{"formula": "HfTeS", "sg": "P2/m, No. 10", "case": "temperature: 600, doping: 20", "xc": "a constant relaxation time in r2SCAN with spin-orbit coupling", "S (n-type, 10²⁰ cm⁻³, 600 K, constant τ) [uV/K]": -17, "CRTA Seebeck coefficient α at a p-type carrier density of 10²⁰ cm⁻³ and 600 K [uV/K]": 13}